Computed values

Task: estimate the r2SCAN meta-GGA result for O at the (10-11)[1-210] symmetric tilt grain boundary in hcp Ru (interstitial impurity, 7.6 impurity atoms per nm²).
Answer: shortest O-Ru distance 1.97 Å, Bader charge of the O solute -0.98 e and expansion normal to the boundary, relative to the clean one 0.57 Å